According to r²SCAN, ScInN2 (Cm) (remark: doubtful) has an orientationally averaged effective hole mass (harmonic average) of 0.520 m_0.

According to r²SCAN, orthorhombic Hf3NbO8 (hafnium niobium oxide) (Cmmm, No. 65) has a crystal density of 9.813 g cm⁻³, a ⟨d_NN⟩ of 2.174 Å, a lattice parameter a of 7.140 Å, a lattice constant b of 10.06 Å, a c-axis length of 3.562 Å and a mean distance between the niobium site and the 8 closest atoms of 2.169 Å.

At the PET-MAD-S 1.6 (machine-learned potential) level, cubic yttrium dodecaboride (Fm-3m, No. 225) shows a heat of formation of -0.28 eV atom⁻¹.

At the LDA level, tetragonal Ba3CaSe4 (barium calcium selenide) (P4/mmm, No. 123) shows a bulk modulus B of 46 GPa.